Computed values

Compound & Theory & Remark & Step-edge diffusion hop rate per path along the lower side of the step at 25 °C [s⁻¹] & Step-edge diffusion hop rate per path along the lower side of the step at 100 °C [s⁻¹] & Step-edge diffusion hop rate per path along the lower side of the step at 250 °C [s⁻¹] & Step-edge diffusion hop rate per path along the lower side of the step at 400 °C [s⁻¹] \\
\hline
lone Ag adatom on stepped Al(111) at the B step (triangular microfacet) & transition-state theory on r2SCAN+rVV10 & this method missed its lab check on barriers & 25000 & 970000 & 6.4e+07 & 6.5e+08 \\